{"formula": "tetragonal CsSc2CAs", "sg": "P4mm", "xc": "r2SCAN", "calculated energy band gap [eV]": 0.97}
{"formula": "InSbSeTe2", "case": "sheet, two layers, turned 180°, Te over Se", "xc": "r2SCAN", "calculated energy band gap [eV]": 0.22}
{"formula": "In2GaAlSb2As2", "sg": "P-4m2", "case": "4 + 4 superlattice", "xc": "PBEsol", "calculated energy band gap [eV]": 0.00}
{"formula": "InGaNAs", "sg": "P3m1", "xc": "r2SCAN", "calculated energy band gap [eV]": 0.00}
{"formula": "PbI2", "case": "sheet, two layers, turned 180°, I over I", "xc": "HSE03", "calculated energy band gap [eV]": 2.99}
{"formula": "TaW2", "sg": "Fmmm", "xc": "r2SCAN", "calculated energy band gap [eV]": 0.00}
{"formula": "molybdenum(IV) telluride", "case": "two-dimensional (2D) nanosheet, 2L, θ = 0°, Te-over-hollow registry", "xc": "GLLB-SC", "calculated energy band gap [eV]": 1.51}
{"formula": "Cd3ZnS2TeSe", "sg": "Pm", "case": "2 + 2 superlattice", "xc": "PBEsol", "remark": "doubtful: the gap is so narrow that the bands may be crossed or inverted", "calculated energy band gap [eV]": 0.14}